Within DD-RSH-CAM with spin-orbit coupling, ordered Hg0.8Cd0.2S (space group C2) is found to have a computed bandgap of 2.67 eV. Measurements on TaSe2 (P63/mmc) find a band gap of 0 eV (2H, a metal, no gap). 2Ha-TaSe2 was studied in optB86b-vdW, where its computed bandgap equals 0.00 eV. Within G0W0 with spin-orbit coupling, PdBrCl (space group P2_1/c) is found to have a computed bandgap of 1.83 eV. Ti3Co4Si3 (space group P3m1) was studied in r²SCAN, where its computed bandgap equals 0.57 eV. TbHTe (space group P-6m2) was studied in GW (G₀W₀@r2SCAN) (remark: 4f levels left out), where its computed bandgap equals 2.59 eV. Within r2SCANh, BaZn(CO3)2 (space group R-3) is found to have a computed bandgap of 5.59 eV. LaNiIn (space group P-62m) was studied in r²SCAN, where its computed bandgap equals 0.00 eV. LiY2Sn2 (space group P4/mbm) was studied in GGA-PBE, where its computed bandgap equals 0.00 eV. Fr4TlIBr4 (space group Cmcm) was studied in r2SCAN+rVV10, where its computed bandgap equals 2.82 eV. Within r²SCAN, CsLiPt (space group P6_3/mmc) is found to have a computed bandgap of 1.02 eV. BiHgO2I (space group C2/c) was studied in HSE, where its computed bandgap equals 2.34 eV. Within r²SCAN, CuNi2TeO6 (space group C2/m) is found to have a computed bandgap of 0.70 eV. Within GW (G₀W₀@r2SCAN), high-temperature cubic RbClO4 (start: r²SCAN) is found to have a computed bandgap of 9.26 eV. In the lab, SrO (Fm-3m) shows a band gap of 5.77 eV. Within DD-r2SCANH with spin-orbit coupling, rocksalt SrO is found to have a computed bandgap of 6.11 eV. Cs2PbNiF6 (space group Fm-3m) was studied in r2SCAN+U, where its computed bandgap equals 4.53 eV. Within HSE, InBr2 (space group I4_1/a) is found to have a computed bandgap of 2.79 eV. Within HSE, Rb2CuAgC4 (space group P-3m1) is found to have a computed bandgap of 3.75 eV. Within optB86b-vdW, Na4PdSe3 (space group Immm) is found to have a computed bandgap of 0.00 eV. Cs2TlAsI6 (space group Fm-3m) was studied in HSE, where its computed bandgap equals 0.99 eV. BaSi2O5 (space group Pnma) was studied in r²SCAN, where its computed bandgap equals 5.50 eV. Within an optimally tuned hybrid, LiAlS2 (space group Pna2_1) is found to have a computed bandgap of 6.47 eV. Within HSE, antiperovskite Sr3SnO (space group Pm-3m) is found to have a computed bandgap of 0.18 eV. Within r2SCANh, Bi2CuO2Br3 (space group Imm2) is found to have a computed bandgap of 0.50 eV. NaMgH3 (space group Pnma) was studied in r²SCAN, where its computed bandgap equals 4.15 eV. Within HSE, Cs2SnSb2 (space group Ibam) is found to have a computed bandgap of 1.21 eV. Within GGA-PBE, LaZrSbO6 (space group P312) is found to have a computed bandgap of 3.19 eV. Within HSE, Se3Br2 (space group C2/m) is found to have a computed bandgap of 2.16 eV. Within HSE, LiAlSiI8 (space group P2_13) is found to have a computed bandgap of 3.61 eV. ordered Hg0.5Cd0.5F2 (space group I4_1/amd) was studied in GGA-PBE, where its computed bandgap equals 1.61 eV. Within DD-r2SCANH, CaO2 (space group C2/c) is found to have a computed bandgap of 6.99 eV. Within r²SCAN, Mn2NbSn (space group Fm-3m) is found to have a computed bandgap of 0.00 eV. Within HSE, Li6Si2O7 (space group P-42_1m) is found to have a computed bandgap of 6.72 eV.